{"compound": "TiPt7", "space_group": "P-6m2", "method": "PET-OMat-S (machine-learned potential)", "energy of formation [eV per atom]": -0.40}
{"compound": "Sc4CoPd2Zn", "space_group": "R-3m, no. 166", "method": "r²SCAN+rVV10", "energy of formation [eV per atom]": -0.61}
{"compound": "CaInAlSe4", "space_group": "I-4, no. 82", "system": "under biaxial strain of +2% in the (100) plane", "method": "GLLB-SC", "mean electron mass [electron masses]": 0.35}
{"compound": "PaAsSe", "space_group": "P4/nmm, no. 129", "method": "r2SCAN", "remark": "doubtful", "lowest optical phonon at the zone centre (negative if imaginary) [cm⁻¹]": 59.40}
{"compound": "C2N2S2Se", "space_group": "Pnma, no. 62", "system": "P = 1 GPa", "method": "rVV10", "hole mass (harmonic mean over directions) [m_e]": 1.981}
{"compound": "HfTiVTe6", "space_group": "P3m1, no. 156", "system": "under biaxial strain of +1.6% in the (0001) plane", "method": "HSE06+D3(BJ)", "largest spin moment on one atom [μB]": 1.958}
{"compound": "VRu3", "space_group": "P63/mmc, no. 194", "method": "r2SCAN", "density of states within about 0.2 eV of the Fermi level [states/eV per atom]": 1.336}
{"compound": "Sr3NiSb2O9", "space_group": "P-3m1, no. 164", "method": "revTPSS", "largest spin moment on one atom [μB]": 1.616}
{"compound": "HfZr2STe5", "space_group": "Cm", "system": "+1% biaxial strain in the (001) plane", "method": "r²SCAN+D3(BJ)", "computed band gap [eV]": 0.00}
{"compound": "YNiSn2", "space_group": "Cmcm, no. 63", "method": "r2SCAN", "energy of formation [eV per atom]": -0.56}
{"compound": "Co3Ni2", "space_group": "P4/mmm", "system": "+2.25% biaxial strain in the (110) plane, other dimensions held", "method": "PBEsol", "density of states within about 0.2 eV of the Fermi level [states/eV per atom]": 1.160, "spin polarisation near the Fermi level [%]": -72.88, "largest spin moment on one atom [μB]": 1.755, "energy relative to the unstrained cell [meV/atom]": 16.03, "mean in-plane stress, positive in tension [GPa]": 10.33}
{"compound": "Co4PtNi", "space_group": "P-6m2, no. 187", "method": "r²SCAN+rVV10", "energy of formation [eV per atom]": 0.00}
{"compound": "SrMg2Sb2O8", "space_group": "P-3", "method": "PBEsol", "bulk modulus [GPa]": 69}
{"compound": "high-temperature BaSiO3", "method": "PBEsol", "volume [Å³ per atom]": 15.8}
{"compound": "NaAgMnTe2", "space_group": "Cm, no. 8", "system": "P = 1.5 GPa", "method": "LDA", "net moment [μB per atom]": 0.00}
{"compound": "CsSnSbBr6", "space_group": "P312", "method": "HSE06", "energy of formation [eV per atom]": -1.06}
{"compound": "Hf2TiSSe5", "space_group": "P3m1, no. 156", "system": "under biaxial strain of +1% in the (0001) plane", "method": "HSE06+D3", "computed band gap [eV]": 0.70}
{"compound": "Mn5Fe2Co3", "space_group": "P4/mmm", "system": "-1% biaxial strain in the (100) plane", "method": "MEAM (force field)", "volume [Å³ per atom]": 11.6}
{"compound": "LiFeO2", "space_group": "I41/amd, no. 141", "system": "+−+− spin arrangement", "method": "r2SCAN", "net moment [μB per atom]": 0.00}
{"compound": "La2STeH2", "space_group": "P-3m1", "system": "+2% uniaxial strain along [1-100]", "method": "PBEsol", "volume [Å³ per atom]": 19.7}
{"compound": "ScTa6Nb2", "space_group": "P-3m1", "method": "PBEsol", "volume [Å³ per atom]": 18.0}
{"compound": "BiGa2AlN4", "space_group": "Fmm2", "method": "MACE-MPA-0 (machine-learned potential)", "volume [Å³ per atom]": 13.3}
{"compound": "C7H8N4Te", "space_group": "P21, no. 4", "system": "under biaxial strain of -2% in the (010) plane", "method": "HSE06+D3", "computed smallest direct gap [eV]": 2.420}
{"compound": "K2FeFCl4", "space_group": "P4/mmm", "method": "SevenNet-0 (machine-learned potential)", "remark": "not the ground state", "volume [Å³ per atom]": 26.6}
{"compound": "La5Cd2Sn", "space_group": "I4/mcm, no. 140", "system": "under biaxial strain of -3.6% in the (001) plane", "method": "HSE12s", "volume [Å³ per atom]": 33.1}
{"compound": "C9H9ClN2O2", "space_group": "P-1", "method": "optB88-vdW", "computed band gap [eV]": 2.40}
{"compound": "I3F", "space_group": "Cmc21, no. 36", "method": "rev-vdW-DF2", "energy of formation [eV per atom]": -0.75}
{"compound": "Hf2ZrSe3Te3", "space_group": "P3m1", "system": "on the lattice of Hf2TiSe3Te3", "method": "HSE06+D3(BJ)", "computed band gap [eV]": 0.00}
{"compound": "Mg2Hg3Zn2S7", "space_group": "R3m, no. 160", "method": "BLYP", "remark": "doubtful: it includes the strain energy of another functional's geometry", "energy of formation [eV per atom]": -0.81}
{"compound": "Rb2CsNbO4", "space_group": "I-42m, no. 121", "system": "[001], [100] shear strain component = +1.5%", "method": "PET-OMat-S+D3(BJ) (machine-learned potential)", "remark": "doubtful: it relaxed to a cell whose proportions differ from the given one's by over 8%", "energy relative to the unstrained cell [meV/atom]": 0.233, "shear stress [GPa]": 0.195}
{"compound": "Mg2Ge2P3As", "space_group": "Pm", "system": "P1 order with 58% unlike pairs", "method": "r2SCAN", "energy relative to the C2 order [meV/atom]": 80.37}
{"compound": "Pb2Si2CGe3", "space_group": "Cmm2, no. 35", "method": "HSE12", "density of states within about 0.2 eV of the Fermi level [states/eV per atom]": 0.270}